Within rev-vdW-DF2, the band of the Si-C stretch of CH3 bonded to Si (mixed with the wag of SiH2 bonded to C and Ge; one mode per cell) at the reacting site after the step SiH3CH3(g) → SiH2CH3* + H* (at the two atoms of one dimer (bare Ge and bare Ge)) on otherwise H-terminated Si(001)-2×1 (in-plane cell area of 2.4 nm²) (remark: the product may have lower forms) is found to have a mean length of the stretching bonds of 1.882 Å.

Within GGA-PBEsol, the band of the Si-O stretch of OH bonded to Si (mixed with the motion of the slab's own bonds; the higher in wavenumber of 2 such; 5 modes per cell) on α-quartz SiO2(10-10) with 7.6 vicinal silanols per nm² (in-plane cell area of 1.3 nm²) is found to have a mean length of the stretching bonds of 1.626 Å.

The band of the N-H stretch of hydrogen-bonded NH bonded to two Si (the higher in wavenumber of 2 such; one mode per cell) at the reacting site after the step N-H* + Si(nPr)Cl3 → N-Si(nPr)Cl2* + HCl on β-Si<sub>3</sub>N<sub>4</sub>(0001) with NH<sub>2</sub> and NH coverages of 6.0 and 6.0 nm⁻² (in-plane cell area of 1.5 nm²) was studied in r2SCAN+rVV10 (remark: the product may have lower forms), where its mean length of the stretching bonds equals 1.025 Å, its Cartesian force constant between the bond's two atoms (along the bond) equals 36.4 eV/Å² and its hydrogen-bond length from H to N equals 2.13 Å.